Simulation summary

Crystal, Space group, System, Theory, Mean density of states in a window of roughly ±0.4 eV centred on E_F [states/eV per atom]
Sc4Ga3Si, Pmm2, "Ge substituting for Si, 1 in 4", r2SCAN+SOC, 0.667